DFT results

DD-PBE0 on HSE06 geometries run on hexagonal gallium mononitride, phosphorus dopant on a nitrogen site, charge +1, spin 1/2, about C1 symmetry, nucleus: N with 4 Ga at 1.92 to 1.97 Å, 3.22 Å from the atom with the most spin finished: isotropic ¹⁴N hyperfine coupling a = 5.31 MHz, axial ¹⁴N hyperfine coupling b (A∥ = a + 2b) = 5.14 MHz, quadrupole coupling eQVzz/h of ¹⁴N = -0.46 MHz, net spin on the atom (in its Voronoi cell) = 0.095 electrons
PBEsol on HSE06 geometries run on β-trisilicon tetranitride, titanium dopant on a silicon site adjacent to a nitrogen monovacancy, charge -2, spin 1/2, on the N site with 3 Si at a mean 1.74 Å, about Cs symmetry, nucleus: N with 2 Si at 1.67 to 1.68 Å and 1 Ti at 2.00 Å, 2.0 Å from the atom with the most spin finished: isotropic ¹⁴N hyperfine coupling a = -4.82 MHz, axial ¹⁴N hyperfine coupling b (A∥ = a + 2b) = 0.69 MHz, quadrupole coupling eQVzz/h of ¹⁴N = 1.16 MHz, net spin on the atom (in its Voronoi cell) = 0.018 electrons
r2SCAN on HSE06 geometries run on wurtzite aluminium nitride (space group P6₃mc, no. 186), carbon dopant on a nitrogen site, charge 0, spin 1/2, about Cs symmetry, nucleus: N with 4 Al at 1.89 to 1.92 Å, 3.08 Å from the atom with the most spin (remark: in a test radical the isotropic part was over 25% off the all-electron value) finished: isotropic ¹⁴N hyperfine coupling a = 8.94 MHz, axial ¹⁴N hyperfine coupling b (A∥ = a + 2b) = 3.52 MHz
DFT-HSE06 run on h-BN (space group P63/mmc), vacancy of B next to interstitial H, at the measured lattice, charge 0, spin 1, about C2v symmetry, nucleus: N with 3 B at 1.44 to 1.45 Å, 2.36 Å from the atom with the most spin, mean of 2 alike, the lower in isotropic coupling's size of 2 such finished: isotropic ¹⁴N hyperfine coupling a = 6.68 MHz, axial ¹⁴N hyperfine coupling b (A∥ = a + 2b) = 1.51 MHz, quadrupole coupling eQVzz/h of ¹⁴N = -0.38 MHz, field-gradient asymmetry η = 0.89, net spin on the atom (in its Voronoi cell) = 0.045 electrons, net s spin on the atom (in its PAW sphere) = 0.005 electrons
DD-PBE0 on HSE06 geometries run on Si2N2O (space group Cmc21), N on O's site, charge 0, spin 1/2, about Cs symmetry, nucleus: N with 2 Si at 1.70 Å, part of the defect and with the most spin finished: isotropic ¹⁴N hyperfine coupling a = 27.1 MHz, axial ¹⁴N hyperfine coupling b (A∥ = a + 2b) = 38.6 MHz, quadrupole coupling eQVzz/h of ¹⁴N = 5.60 MHz, net spin on the atom (in its Voronoi cell) = 0.843 electrons
DD-PBE0 on HSE06 geometries run on θ-Al2O3 (space group C2/m), N on O's site, charge 0, spin 1/2, on the O site with 3 Al at a mean 1.79 Å, about Cs symmetry, nucleus: N with 3 Al at 1.82 to 1.91 Å, part of the defect and with the most spin finished: isotropic ¹⁴N hyperfine coupling a = 25.9 MHz, axial ¹⁴N hyperfine coupling b (A∥ = a + 2b) = 40.2 MHz, quadrupole coupling eQVzz/h of ¹⁴N = 5.71 MHz, net spin on the atom (in its Voronoi cell) = 0.866 electrons
DD-PBE0 on HSE06 geometries run on α-quartz silicon(IV) oxide (space group P3₂21, no. 154), nitrogen dopant on an oxygen site adjacent to a nitrogen dopant on an oxygen site, charge -1, spin 1/2, about C1 symmetry, nucleus: N with 2 Si at 1.63 to 1.64 Å, part of the defect, 2.68 Å from the atom with the most spin (remark: HSE06, which gave the structure, may spread the hole too far) finished: isotropic ¹⁴N hyperfine coupling a = 7.68 MHz, axial ¹⁴N hyperfine coupling b (A∥ = a + 2b) = 16.2 MHz, quadrupole coupling eQVzz/h of ¹⁴N = -2.29 MHz, net spin on the atom (in its Voronoi cell) = 0.311 electrons
r2SCAN on HSE06 geometries run on diamond cubic elemental silicon, arsenic substitutional adjacent to interstitial nitrogen, charge +1, spin 1/2, about C1 symmetry, nucleus: N with 3 Si at 1.74 to 1.79 Å, part of the defect, 1.74 Å from the atom with the most spin (remark: this charge is never the stable one; in a test radical the isotropic part was over 25% off the all-electron value) finished: isotropic ¹⁴N hyperfine coupling a = 9.64 MHz, axial ¹⁴N hyperfine coupling b (A∥ = a + 2b) = 1.00 MHz